Calculated properties

* C3 Mo1 Ti3 [Cmcm, orthorhombic], (001) slab, 4.3 Å thick film: DFT-LDA (remark: doubtful) density of electronic states g(E) within roughly 0.2 eV on either side of the Fermi level 0.217 states/eV per atom
* Au1 In1 La1 [Pnma, orthorhombic]: DFT (PBEsol) (remark: without LO-TO splitting) ω_max(Γ) 164 cm-1
* Al1 Ga1 In1 Te3 [C2/m, monoclinic]: AM05 (remark: doubtful: it includes the strain energy of another functional's geometry) formation enthalpy -0.22 eV/atom
* Bi1 Se2 Ti1 [P-6m2, hexagonal], neutral bismuth vacancy (VBi), relative to the pure elements, supercell of 36 atoms: DFT (PBEsol) (remark: doubtful) defect formation energy 0.58 eV
* La1 O12 Sb5 [R-3m, rhombohedral], lanthanum-site samarium (SmLa), substituted fraction x = 1/4: HSE06 hybrid DFT (remark: doubtful) calculated largest gap near E_F 2.999 eV
* Mg3Nb6O11 [P-3m1], Si substituting for O (next to 1 Mg and 3 Nb), 1 in 22: r2SCAN meta-GGA substitutional energy 8.21 eV
* Ga12 Mn1 [Im-3, cubic], manganese-site iron (FeMn), substituted fraction x = 1/4: r2SCAN meta-GGA length of lattice vector a 7.607 Å, mean dopant–neighbour distance over the 12 closest atoms 2.726 Å, relative change in mean atomic volume -0.464 %
* Ag2 Cl3 Na1 [I4/mmm, tetragonal], (100) slab, 7.8 Å thick film: HSE06 hybrid DFT calculated minimum direct band gap 3.180 eV